Relaxed structures from a DFT study of these cases:
- a Si dangling bond (backed by three N) with Sb in place of the Si near the interface of Si3N4 on the polar faces of GaN
- a Si dangling bond (backed by three N) near the interface of Si3N4 on the polar faces of GaN

They can include metastable forms and reference structures, such as a clean host or a free molecule. Learned potentials proposed many of the starting structures, and made any amorphous part.

A periodic cell (Ga75H20N146SbSi49, charge +4), relaxed in r2SCAN:
291
Lattice="11.4786 0 0 -0.4415 11.4701 0 -0.2932 -0.2245 23.9293" pbc="T T T"
H 7.353 10.239 0.026
N 10.191 1.221 0.478
N 0.049 6.633 0.562
N 9.243 4.387 0.734
N 6.201 4.949 0.743
N 7.033 1.951 0.805
N 3.898 2.734 0.809
N 2.194 8.86 0.818
N 10.565 9.637 0.788
N 4.314 11.099 0.778
N 1.712 0.454 0.895
N 0.808 3.57 0.857
N 3.088 5.775 0.904
N 8.333 7.348 0.949
N 5.298 8.076 0.871
N 7.452 10.39 1.017
Ga 8.772 2.49 1.303
Ga 6.559 0.249 1.447
Ga 0.41 1.702 1.4
Ga 5.738 3.162 1.436
Ga 4.823 6.26 1.39
Ga 1.796 7.048 1.379
Ga 10.154 7.847 1.38
Ga 0.864 10.168 1.391
Ga 9.259 10.959 1.359
Ga 3.428 0.925 1.463
Ga 2.622 4.059 1.483
Ga 10.999 4.88 1.465
Ga 7.897 5.557 1.49
Ga 3.946 9.333 1.489
Ga 7.024 8.605 1.578
N 8.818 2.499 3.289
N 1.719 7.086 3.347
N 10.132 7.848 3.326
N 9.244 10.936 3.317
N 6.556 0.192 3.393
N 3.493 0.954 3.401
N 0.381 1.742 3.353
N 5.683 3.253 3.376
N 2.601 4.005 3.41
N 10.997 4.83 3.367
N 7.901 5.545 3.395
N 4.839 6.308 3.356
N 3.932 9.362 3.402
N 0.84 10.133 3.354
N 7.022 8.608 3.472
Ga 1.706 0.452 4.009
Ga 10.111 1.231 4.016
Ga 7.035 1.984 3.982
Ga 3.93 2.734 4.042
Ga 0.829 3.512 4.021
Ga 9.234 4.264 4.006
Ga 6.128 5.027 4.028
Ga 3.053 5.81 3.995
Ga -0.03 6.604 4.035
Ga 8.373 7.335 4.034
Ga 2.148 8.865 4.021
Ga 10.553 9.647 3.992
Ga 7.475 10.421 4.02
Ga 5.249 8.081 4.056
Ga 4.368 11.153 4.055
N 7.02 1.985 5.94
N 9.228 4.273 5.946
N 3.035 5.806 5.948
N 10.545 9.649 5.942
N 1.702 0.457 5.968
N 10.109 1.225 5.967
N 3.914 2.743 5.983
N 0.827 3.509 5.965
N 6.124 5.033 5.962
N -0.051 6.583 5.972
N 8.356 7.344 5.965
N 5.235 8.092 5.985
N 2.139 8.876 5.965
N 7.465 10.414 5.963
N 4.354 11.161 5.994
Ga 6.571 0.206 6.603
Ga 3.459 0.964 6.627
Ga 0.393 1.73 6.637
Ga 8.776 2.491 6.597
Ga 5.688 3.244 6.598
Ga 2.59 4.026 6.609
Ga 10.992 4.789 6.6
Ga 7.897 5.554 6.568
Ga 4.795 6.3 6.605
Ga 1.724 7.086 6.598
Ga 10.114 7.878 6.606
Ga 7.013 8.623 6.575
Ga 3.904 9.37 6.606
Ga 0.82 10.151 6.629
Ga 9.228 10.911 6.615
N 8.762 2.495 8.546
N 5.669 3.238 8.548
N 7.882 5.566 8.503
N 4.788 6.29 8.55
N 1.719 7.09 8.539
N 6.996 8.626 8.517
N 3.891 9.359 8.547
N 6.549 0.194 8.563
N 3.449 0.971 8.584
N 0.394 1.728 8.607
N 2.58 4.02 8.567
N 10.995 4.79 8.55
N 10.11 7.906 8.553
N 0.821 10.154 8.6
N 9.219 10.912 8.572
Ga 9.204 4.299 9.126
Ga 6.131 5.02 9.147
Ga -0.056 6.603 9.135
Ga 8.333 7.357 9.114
Ga 5.236 8.086 9.13
Ga 10.089 1.228 9.198
Ga 6.997 1.978 9.184
Ga 3.901 2.755 9.211
Ga 0.832 3.515 9.241
Ga 3.013 5.803 9.194
Ga 2.133 8.861 9.216
Ga 7.448 10.394 9.175
Ga 4.322 11.141 9.162
Ga 1.709 0.447 9.286
Ga 10.546 9.68 9.276
N 8.333 7.38 11.035
N 10.062 1.245 11.143
N 9.186 4.337 11.054
N 6.134 4.989 11.104
N -0.075 6.637 11.058
N 5.234 8.05 11.072
N 7.429 10.389 11.145
N 4.27 11.094 11.109
N 6.987 1.958 11.16
N 3.893 2.763 11.185
N 0.819 3.53 11.248
N 2.995 5.801 11.153
N 2.131 8.833 11.18
N 1.722 0.439 11.289
N 10.546 9.743 11.316
Ga 10.945 4.869 11.639
Ga 6.482 0.147 11.683
Ga 8.768 2.561 11.695
Ga 7.864 5.624 11.692
Ga 4.793 6.255 11.678
Ga 10.076 7.902 11.719
Ga 6.986 8.59 11.689
Ga 3.917 9.281 11.728
Ga 3.502 0.968 11.83
Ga 5.675 3.226 11.758
Ga 1.656 7.051 11.797
Ga 9.121 10.998 11.85
Ga 0.341 1.717 11.86
Ga 2.59 4.051 11.898
Ga 0.908 10.108 11.99
H 0.195 1.533 13.403
N 6.089 -0.053 13.515
H 3.922 1.179 13.469
N 8.911 2.946 13.559
N 10.754 5.199 13.576
N 8.046 5.778 13.625
N 4.989 6.099 13.591
N 9.955 7.807 13.627
N 6.944 8.288 13.59
N 1.371 7.104 13.736
N 4.016 8.675 13.734
N 2.947 4.261 13.824
N 8.996 -0.017 13.932
N 5.562 3.141 13.873
H -0.057 4.53 13.983
N 1.504 9.803 13.954
H 6.538 3.362 14.103
Si 9.117 4.567 14.076
Si 8.353 7.422 14.146
H 4.222 9.616 14.108
Si 5.455 7.623 14.18
Si 4.575 4.641 14.348
Si -0.26 6.82 14.26
H 0.419 2.664 14.424
Si 5.508 1.288 14.483
Si 2.339 8.339 14.454
H 9.297 10.957 14.476
Si 6.932 11.142 14.6
Si 8.789 1.691 14.695
N 0.509 3.398 15.139
N 7.19 1.342 15.234
Si 2.106 3.938 15.284
Si 0.827 10.579 15.251
N 1.469 0.791 15.517
N 10.603 10.641 15.681
N 9.177 4.341 15.753
N 4.596 0.464 15.871
N 10.033 1.828 15.933
N 3.279 2.776 15.896
N 5.638 7.635 15.9
N 8.411 7.833 15.86
N 6.538 10.149 15.914
N -0.439 6.765 16.012
N 4.696 4.84 16.085
N 2.742 8.047 16.145
Si 10.571 3.445 16.156
Si -0.163 0.792 16.294
Si 2.971 1.165 16.267
H 9.1 5.161 16.342
N 1.913 5.265 16.426
Si 6.985 8.568 16.441
Si 9.734 7.53 16.91
Si 4.311 7.952 16.865
N 1.206 10.002 16.893
Si 5.223 10.861 16.874
H 6.396 2.037 17.02
Si 4.542 3.35 16.955
Si 3.427 5.426 17.182
Si 0.438 5.757 17.163
Si -0.445 10.169 17.295
N 4.171 9.595 17.485
N 11.072 4.144 17.615
Si 2.439 9.163 17.597
N 5.669 2.339 17.68
N 2.558 1.353 17.925
N 10.21 8.888 17.94
N -0.201 0.293 18.023
N 6.803 0.088 18.142
N 9.303 6.351 18.071
N 3.963 6.755 18.073
N 3.496 4.008 18.18
N 7.02 8.733 18.166
H 1.944 0.64 18.297
H 8.912 2.047 18.523
Sb 7.399 5.697 18.547
N 0.466 6.76 18.59
Si 7.324 10.339 18.877
Si 2.68 2.713 18.954
Si 5.824 1.21 19.095
Si 10.143 3.823 19.066
N 9.6 2.126 19.279
N 2.04 8.853 19.329
N 8.454 4.241 19.424
Si 10.424 6.434 19.361
Si 10.375 0.599 19.495
N 8.934 10.633 19.54
Si 10.04 9.256 19.635
Si 4.098 6.379 19.797
Si 6.437 8.137 19.758
N 4.919 -0.123 19.915
Si 1.448 7.305 19.929
N 3.932 2.298 20.04
N 1.341 3.037 20.005
N 5.172 5.022 19.965
N 10.938 4.945 20.092
N 2.432 5.922 20.248
N 6.415 2.366 20.305
N 7.378 6.848 20.347
N 9.771 7.719 20.312
N 4.802 7.973 20.258
N 6.606 9.764 20.327
N 2.136 0.336 20.498
Si 7.729 3.313 20.613
Si 5.003 3.459 20.641
Si 1.131 4.681 20.631
N -0.077 9.862 20.578
Si 1.685 10.072 20.583
Si 3.781 0.752 20.776
Si 4.726 9.735 20.808
Si 1.136 1.596 21.086
N 11.007 0.899 21.192
H -0.459 10.61 21.172
Si 8.615 7.328 21.533
N 0.578 7.394 21.56
H 0.061 8.271 21.572
N 3.086 9.878 21.695
Si 7.229 10.098 21.926
N 8.368 0.29 22.195
N 7.531 3.965 22.202
N 4.647 3.62 22.337
N 0.786 4.853 22.345
N 8.168 8.74 22.346
N 4.107 0.943 22.443
N 9.521 5.995 22.4
N 5.498 10.142 22.397
N 1.736 2.314 22.548
N 10.203 3.005 22.547
H 5.884 5.979 22.451
Si 9.841 1.22 22.573
H 7.613 0.777 22.701
Si -0.19 6.242 22.687
Si 9.07 4.345 22.913
Si 5.953 4.588 22.936
Si 3.51 2.424 23.017
Si 4.037 10.827 22.965
Si 0.444 3.359 23.071
H 1.956 8.635 23.726
H 10.185 9.395 23.698
H 5.058 7.931 23.782
H 7.974 7.271 23.87

A periodic cell (Ga75H20N146SbSi49), relaxed in r2SCAN:
291
Lattice="11.4786 0 0 -0.4415 11.4701 0 -0.2932 -0.2245 23.9293" pbc="T T T"
H 7.249 10.302 0.026
N 10.159 1.232 0.451
N 0.029 6.632 0.547
N 9.188 4.405 0.699
N 1.685 0.437 0.843
N 6.993 1.969 0.802
N 3.839 2.719 0.841
N 0.763 3.57 0.842
N 6.131 4.983 0.77
N 2.166 8.86 0.83
N 10.537 9.638 0.784
N 4.298 11.097 0.788
N 3.057 5.78 0.865
N 8.303 7.358 0.928
N 5.263 8.083 0.894
N 7.417 10.407 1.015
Ga 8.738 2.5 1.257
Ga 10.134 7.842 1.349
Ga 9.232 10.974 1.321
Ga 6.528 0.276 1.448
Ga 0.402 1.683 1.362
Ga 5.691 3.173 1.413
Ga 10.954 4.879 1.426
Ga 4.752 6.266 1.415
Ga 1.782 7.033 1.363
Ga 0.84 10.186 1.385
Ga 3.37 0.908 1.458
Ga 2.584 4.09 1.467
Ga 7.847 5.563 1.463
Ga 3.915 9.342 1.493
Ga 6.998 8.617 1.559
N 0.356 1.745 3.34
N 8.797 2.507 3.274
N 10.969 4.835 3.345
N 10.107 7.85 3.312
N 9.221 10.941 3.3
N 6.534 0.2 3.402
N 3.474 0.952 3.408
N 5.655 3.263 3.372
N 2.571 4.006 3.409
N 7.876 5.553 3.383
N 4.816 6.32 3.385
N 1.693 7.093 3.351
N 3.91 9.367 3.412
N 0.815 10.126 3.36
N 7.003 8.615 3.463
Ga 1.682 0.453 3.989
Ga 10.093 1.24 3.994
Ga 7.013 1.999 3.962
Ga 3.902 2.738 4.03
Ga 0.805 3.512 4
Ga 9.212 4.27 3.984
Ga 6.103 5.033 4.021
Ga 3.025 5.811 3.983
Ga -0.05 6.606 4.017
Ga 8.352 7.338 4.018
Ga 2.122 8.865 4.02
Ga 10.532 9.65 3.976
Ga 7.456 10.43 4.007
Ga 5.23 8.086 4.058
Ga 4.344 11.161 4.056
N 7.01 1.99 5.933
N 9.217 4.277 5.936
N 3.024 5.808 5.948
N 10.531 9.65 5.936
N 1.69 0.46 5.962
N 10.095 1.226 5.958
N 3.904 2.746 5.98
N 0.812 3.513 5.956
N 6.117 5.035 5.963
N -0.064 6.586 5.964
N 8.345 7.347 5.959
N 5.229 8.098 5.992
N 2.132 8.879 5.969
N 7.456 10.417 5.959
N 4.345 11.163 6
Ga 6.562 0.211 6.6
Ga 3.448 0.968 6.622
Ga 0.382 1.734 6.625
Ga 8.765 2.495 6.587
Ga 5.676 3.247 6.594
Ga 2.579 4.027 6.601
Ga 10.982 4.791 6.592
Ga 7.887 5.556 6.565
Ga 4.787 6.303 6.6
Ga 1.715 7.089 6.593
Ga 10.105 7.881 6.601
Ga 7.006 8.628 6.577
Ga 3.897 9.374 6.612
Ga 0.811 10.154 6.62
Ga 9.218 10.914 6.61
N 8.763 2.5 8.54
N 5.671 3.24 8.546
N 10.996 4.793 8.544
N 7.884 5.568 8.502
N 4.793 6.291 8.547
N 1.723 7.091 8.535
N 7.001 8.63 8.521
N 6.551 0.198 8.562
N 3.449 0.97 8.578
N 0.393 1.73 8.598
N 2.582 4.021 8.559
N 10.113 7.908 8.55
N 3.897 9.36 8.551
N 0.821 10.151 8.591
N 9.218 10.912 8.571
Ga 9.209 4.303 9.129
Ga -0.049 6.604 9.136
Ga 8.339 7.357 9.121
Ga 5.238 8.085 9.141
Ga 10.09 1.23 9.196
Ga 6.997 1.982 9.19
Ga 3.902 2.753 9.218
Ga 0.839 3.516 9.242
Ga 6.133 5.02 9.159
Ga 3.019 5.803 9.198
Ga 2.139 8.863 9.22
Ga 7.447 10.4 9.188
Ga 4.322 11.144 9.177
Ga 1.711 0.445 9.284
Ga 10.55 9.683 9.283
N 8.35 7.379 11.036
N 10.068 1.245 11.137
N 9.204 4.342 11.054
N 6.148 4.987 11.111
N 3.014 5.803 11.143
N -0.052 6.638 11.055
N 5.252 8.049 11.077
N 4.283 11.097 11.113
N 6.999 1.963 11.159
N 3.902 2.759 11.173
N 0.835 3.528 11.239
N 2.153 8.836 11.176
N 7.434 10.397 11.157
N 1.724 0.43 11.266
N 10.56 9.745 11.316
Ga 10.969 4.87 11.648
Ga 6.481 0.158 11.717
Ga 8.779 2.567 11.7
Ga 7.878 5.625 11.718
Ga 4.804 6.254 11.708
Ga 10.098 7.9 11.729
Ga 7.004 8.589 11.703
Ga 3.938 9.285 11.75
Ga 5.673 3.22 11.776
Ga 1.685 7.054 11.809
Ga 3.495 0.966 11.865
Ga 0.357 1.713 11.852
Ga 2.611 4.055 11.925
Ga 9.133 11.001 11.866
Ga 0.936 10.105 12.008
H 3.768 1.121 13.446
H 0.212 1.516 13.388
N 6.106 -0.006 13.55
N 8.952 2.95 13.555
N 10.808 5.2 13.578
N 8.094 5.776 13.636
N 5.023 6.102 13.605
N 10.007 7.82 13.627
N 6.992 8.283 13.593
N 1.418 7.125 13.728
N 4.069 8.681 13.744
N 2.962 4.275 13.799
N 9.03 -0.012 13.933
N 5.587 3.133 13.868
H -0.001 4.534 13.998
N 1.576 9.811 13.955
H 6.56 3.38 14.086
Si 9.168 4.572 14.078
Si 8.41 7.421 14.147
H 4.273 9.619 14.124
Si 5.505 7.611 14.197
Si -0.2 6.837 14.252
H 0.466 2.648 14.441
Si 4.566 4.647 14.358
Si 2.394 8.332 14.479
H 9.329 10.959 14.481
Si 5.603 1.327 14.577
Si 6.964 11.171 14.619
Si 8.844 1.705 14.708
N 0.564 3.39 15.139
Si 0.9 10.59 15.249
N 7.263 1.371 15.278
Si 2.183 3.903 15.265
N 1.522 0.797 15.506
N 9.235 4.335 15.748
N 10.675 10.631 15.676
N 3.371 2.73 15.846
N 4.66 0.456 15.908
N 10.104 1.824 15.908
N 5.704 7.648 15.91
N 8.476 7.861 15.857
N 6.594 10.176 15.932
N -0.358 6.792 15.996
N 4.715 4.824 16.093
Si 10.635 3.442 16.167
N 2.813 8.03 16.168
Si -0.1 0.789 16.286
Si 3.02 1.17 16.281
H 9.195 5.167 16.325
N 1.957 5.25 16.396
Si 7.045 8.596 16.447
Si 9.835 7.583 16.879
Si 4.381 7.923 16.903
N 1.297 10.014 16.887
Si 5.27 10.86 16.923
Si 4.532 3.331 16.985
H 6.424 2.058 17.08
Si 3.449 5.389 17.206
Si 0.501 5.743 17.155
Si -0.352 10.181 17.297
N 4.248 9.571 17.53
N -0.383 4.179 17.612
Si 2.513 9.156 17.605
N 5.697 2.362 17.733
N 2.592 1.346 17.929
N 10.309 8.903 17.934
N -0.13 0.292 18.007
N 9.429 6.389 18.018
N 4.072 6.692 18.106
N 6.848 0.114 18.179
N 3.489 3.994 18.198
N 7.075 8.758 18.168
H 2.051 0.601 18.343
Sb 7.534 5.881 18.405
N 0.577 6.725 18.597
H 8.762 2.101 18.67
Si 2.661 2.725 18.939
Si 7.368 10.354 18.889
N 9.675 2.163 19.112
Si 10.08 3.845 19.053
Si 5.901 1.259 19.161
N 2.09 8.841 19.335
Si 10.379 0.648 19.427
N 8.368 4.309 19.357
Si 10.51 6.469 19.353
N 8.979 10.65 19.504
Si 10.1 9.266 19.638
Si 4.257 6.288 19.84
Si 6.484 8.139 19.775
Si 1.571 7.261 19.942
N 4.955 -0.074 19.951
N 1.286 3.018 19.969
N 3.802 2.298 20.126
N 10.913 4.953 20.078
N 5.426 4.896 20.157
N 2.549 5.861 20.273
N 7.421 6.861 20.314
N 9.862 7.737 20.29
N 4.857 7.947 20.277
N 6.624 9.775 20.328
N 6.381 2.44 20.397
N 2.13 0.312 20.511
Si 7.163 3.96 20.488
Si 1.109 4.648 20.614
N -0.043 9.868 20.598
Si 1.704 10.055 20.588
Si 3.762 0.738 20.801
Si 4.89 3.37 20.752
Si 4.758 9.742 20.813
Si 1.123 1.591 21.064
H -0.41 10.668 21.13
N 10.988 0.917 21.151
Si 8.661 7.354 21.455
H 0.135 8.227 21.521
N 0.681 7.366 21.565
N 3.121 9.878 21.688
Si 7.255 10.097 21.926
N 8.359 0.287 22.155
N 7.371 4.261 22.205
N 0.765 4.829 22.325
N 8.212 8.751 22.316
N 4.514 3.641 22.413
N 9.535 6.02 22.369
N 5.518 10.147 22.413
H 7.559 0.829 22.503
N 4.071 0.94 22.476
Si 9.803 1.252 22.509
N 1.674 2.301 22.542
N 10.123 3.027 22.53
H 5.523 6.113 22.56
Si -0.177 6.236 22.651
Si 8.978 4.391 22.853
Si 3.427 2.409 23.048
Si 0.381 3.352 23.049
Si 5.79 4.715 22.951
Si 4.041 10.829 22.967
H 1.931 8.635 23.738
H 10.166 9.396 23.692
H 7.959 7.286 23.845
H 5.009 7.915 23.803

A periodic cell (Ga75H20N146SbSi49, charge +2), relaxed in r2SCAN:
291
Lattice="11.4786 0 0 -0.4415 11.4701 0 -0.2932 -0.2245 23.9293" pbc="T T T"
H 7.34 10.247 0.027
N 10.187 1.224 0.474
N 0.047 6.634 0.561
N 9.238 4.394 0.735
N 7.029 1.954 0.788
N 3.891 2.733 0.813
N 6.191 4.955 0.753
N 2.19 8.86 0.821
N 10.561 9.637 0.79
N 4.311 11.101 0.778
N 1.709 0.446 0.86
N 0.804 3.572 0.854
N 3.087 5.777 0.874
N 8.33 7.351 0.948
N 5.293 8.077 0.878
N 7.447 10.394 1.018
Ga 8.761 2.489 1.295
Ga 6.555 0.262 1.443
Ga 0.421 1.692 1.386
Ga 5.735 3.156 1.431
Ga 4.8 6.258 1.397
Ga 1.805 7.039 1.371
Ga 10.155 7.846 1.376
Ga 0.865 10.179 1.389
Ga 9.257 10.963 1.353
Ga 3.407 0.921 1.456
Ga 2.624 4.077 1.477
Ga 10.998 4.879 1.461
Ga 7.889 5.559 1.489
Ga 3.941 9.337 1.488
Ga 7.02 8.608 1.576
N 0.376 1.742 3.347
N 8.816 2.5 3.288
N 1.715 7.087 3.346
N 10.127 7.847 3.326
N 9.24 10.937 3.315
N 6.552 0.193 3.393
N 3.492 0.954 3.399
N 5.679 3.254 3.374
N 2.597 4.003 3.408
N 10.994 4.83 3.365
N 7.898 5.546 3.397
N 4.838 6.31 3.365
N 3.929 9.362 3.403
N 0.835 10.128 3.355
N 7.019 8.609 3.472
Ga 1.703 0.451 3.999
Ga 10.111 1.234 4.011
Ga 7.031 1.986 3.977
Ga 3.924 2.734 4.039
Ga 0.829 3.509 4.016
Ga 9.232 4.264 4.003
Ga 6.122 5.027 4.029
Ga 3.048 5.808 3.989
Ga -0.03 6.604 4.032
Ga 8.37 7.335 4.033
Ga 2.142 8.863 4.021
Ga 10.552 9.647 3.99
Ga 7.471 10.424 4.018
Ga 5.245 8.079 4.058
Ga 4.363 11.155 4.053
N 7.017 1.984 5.939
N 9.226 4.271 5.946
N 3.033 5.804 5.947
N 10.541 9.647 5.942
N 1.699 0.456 5.963
N 10.105 1.222 5.966
N 3.913 2.742 5.982
N 0.823 3.508 5.963
N 6.123 5.031 5.965
N -0.054 6.582 5.971
N 8.354 7.342 5.966
N 5.234 8.091 5.988
N 2.138 8.874 5.965
N 7.463 10.413 5.964
N 4.352 11.159 5.994
Ga 6.567 0.205 6.604
Ga 3.456 0.963 6.624
Ga 0.391 1.729 6.634
Ga 8.773 2.489 6.596
Ga 5.684 3.241 6.598
Ga 2.588 4.023 6.606
Ga 10.99 4.787 6.599
Ga 7.893 5.551 6.57
Ga 4.793 6.298 6.604
Ga 1.723 7.085 6.597
Ga 10.112 7.877 6.608
Ga 7.011 8.622 6.579
Ga 3.902 9.369 6.609
Ga 0.819 10.15 6.626
Ga 9.225 10.909 6.616
N 8.76 2.493 8.546
N 5.668 3.234 8.549
N 10.992 4.788 8.55
N 7.88 5.563 8.505
N 4.787 6.286 8.55
N 1.717 7.086 8.538
N 6.995 8.624 8.52
N 3.891 9.356 8.548
N 6.547 0.191 8.563
N 3.446 0.967 8.579
N 0.391 1.725 8.605
N 2.578 4.017 8.564
N 10.108 7.903 8.554
N 0.818 10.15 8.596
N 9.216 10.908 8.574
Ga 9.203 4.296 9.13
Ga -0.057 6.6 9.138
Ga 8.333 7.352 9.12
Ga 5.233 8.082 9.134
Ga 10.087 1.225 9.199
Ga 6.994 1.974 9.19
Ga 3.898 2.749 9.213
Ga 0.831 3.512 9.242
Ga 6.128 5.016 9.153
Ga 3.011 5.799 9.197
Ga 2.132 8.858 9.218
Ga 7.444 10.393 9.183
Ga 4.318 11.139 9.169
Ga 1.709 0.443 9.286
Ga 10.545 9.677 9.281
N 8.332 7.374 11.038
N 10.059 1.24 11.143
N 9.185 4.333 11.056
N 6.131 4.984 11.108
N -0.076 6.634 11.059
N 5.233 8.045 11.073
N 4.268 11.091 11.108
N 6.986 1.954 11.163
N 3.89 2.756 11.179
N 0.817 3.526 11.245
N 2.992 5.798 11.15
N 2.132 8.83 11.178
N 7.425 10.388 11.152
N 1.717 0.432 11.278
N 10.545 9.739 11.316
Ga 10.945 4.866 11.644
Ga 6.472 0.144 11.702
Ga 8.766 2.558 11.701
Ga 7.861 5.619 11.707
Ga 4.788 6.251 11.687
Ga 10.075 7.898 11.728
Ga 6.986 8.585 11.695
Ga 3.918 9.28 11.734
Ga 5.667 3.219 11.762
Ga 1.656 7.049 11.803
Ga 3.494 0.961 11.85
Ga 0.342 1.71 11.857
Ga 2.591 4.046 11.902
Ga 9.119 10.994 11.858
Ga 0.911 10.104 11.994
H 0.199 1.524 13.398
N 6.084 -0.048 13.532
H 3.845 1.148 13.454
N 8.924 2.94 13.562
N 10.759 5.197 13.579
N 8.045 5.764 13.634
N 4.98 6.098 13.593
N 9.96 7.814 13.631
N 6.95 8.277 13.59
N 1.372 7.108 13.736
N 4.022 8.675 13.733
N 2.944 4.248 13.814
N 9.003 -0.018 13.934
N 5.561 3.132 13.875
N 1.519 9.809 13.948
H -0.049 4.532 13.989
H 6.536 3.368 14.098
Si 9.122 4.565 14.08
Si 8.361 7.409 14.145
H 4.231 9.616 14.104
Si 5.459 7.614 14.182
Si 4.561 4.642 14.346
Si -0.259 6.826 14.258
H 0.425 2.658 14.423
Si 5.557 1.297 14.521
Si 2.344 8.338 14.457
H 9.303 10.953 14.479
Si 6.937 11.149 14.606
Si 8.801 1.691 14.706
N 0.517 3.393 15.134
Si 0.841 10.581 15.245
N 7.214 1.35 15.262
Si 2.118 3.928 15.275
N 1.481 0.789 15.517
N 10.616 10.636 15.672
N 9.187 4.33 15.755
N 4.612 0.469 15.882
N 10.052 1.822 15.934
N 3.292 2.768 15.891
N 5.644 7.636 15.9
N 8.413 7.826 15.86
N 6.552 10.152 15.92
N -0.438 6.763 16.009
N 4.693 4.839 16.083
N 2.748 8.046 16.143
Si 10.586 3.44 16.157
Si -0.146 0.784 16.295
Si 2.981 1.166 16.27
H 9.104 5.144 16.351
N 1.914 5.263 16.411
Si 6.991 8.568 16.443
Si 9.735 7.524 16.908
Si 4.315 7.952 16.864
N 1.217 9.996 16.883
Si 5.229 10.856 16.883
H 6.405 2.054 17.036
Si 4.536 3.351 16.961
Si 3.421 5.423 17.179
Si 0.447 5.757 17.157
Si -0.433 10.156 17.284
N 4.185 9.591 17.496
N 11.082 4.149 17.611
Si 2.451 9.16 17.591
N 5.677 2.356 17.694
N 2.567 1.35 17.929
N 10.214 8.885 17.933
N -0.182 0.274 18.016
N 6.809 0.092 18.149
N 9.305 6.342 18.066
N 3.967 6.75 18.071
N 3.482 4.006 18.174
N 7.029 8.734 18.167
H 1.982 0.622 18.317
H 8.937 2.047 18.492
Sb 7.402 5.706 18.559
N 0.472 6.76 18.585
Si 2.674 2.718 18.95
Si 7.33 10.339 18.878
Si 5.833 1.218 19.1
Si 10.151 3.818 19.063
N 9.645 2.124 19.226
N 2.04 8.857 19.326
N 8.452 4.23 19.429
Si 10.428 6.438 19.355
Si 10.387 0.599 19.478
N 8.94 10.636 19.534
Si 10.048 9.255 19.632
Si 4.104 6.375 19.797
Si 6.44 8.136 19.762
N 4.921 -0.106 19.919
Si 1.452 7.307 19.927
N 1.328 3.039 19.996
N 5.178 5.028 19.99
N 3.913 2.312 20.055
N 10.931 4.948 20.089
N 2.432 5.921 20.245
N 6.402 2.374 20.326
N 9.785 7.723 20.305
N 4.801 7.979 20.253
N 6.607 9.767 20.326
N 7.371 6.847 20.357
N 2.136 0.34 20.502
Si 7.675 3.37 20.629
Si 1.123 4.682 20.627
N -0.073 9.869 20.575
Si 1.688 10.076 20.581
Si 4.981 3.474 20.652
Si 3.779 0.762 20.781
Si 4.726 9.74 20.805
Si 1.135 1.603 21.085
N 11.005 0.906 21.187
H -0.455 10.619 21.165
Si 8.62 7.338 21.515
N 0.595 7.4 21.567
H 0.067 8.27 21.568
N 3.09 9.883 21.691
Si 7.23 10.1 21.924
N 8.366 0.293 22.192
N 7.51 4.007 22.216
N 4.629 3.631 22.349
N 0.778 4.855 22.339
N 8.175 8.746 22.34
N 4.101 0.948 22.448
N 9.522 6.005 22.399
N 5.498 10.146 22.398
N 1.731 2.325 22.542
N 10.19 3.012 22.546
H 5.843 6.004 22.471
Si 9.837 1.226 22.564
H 7.613 0.778 22.704
Si -0.186 6.247 22.681
Si 9.064 4.359 22.914
Si 5.925 4.61 22.946
Si 3.498 2.428 23.022
Si 4.034 10.832 22.963
Si 0.441 3.365 23.067
H 1.953 8.637 23.729
H 10.183 9.396 23.7
H 5.05 7.927 23.789
H 7.974 7.274 23.869
